Computed values

We ran LDA on Bi2Ti3ZrP2 (P3m1, no. 156) and found that its compression modulus is 122 GPa.
When ZrPdAl (Imma) is calculated with PET-MAD-S 1.6 (machine-learned potential), the compression modulus is 140 GPa.
We ran PET-OMat-S (machine-learned potential) on InNi2 (Fd-3m, no. 227) and found that its compression modulus is 133 GPa.
We ran PET-OMat-S (machine-learned potential) on CoZr4Si4 (C2/m, no. 12) and found that its compression modulus is 144 GPa.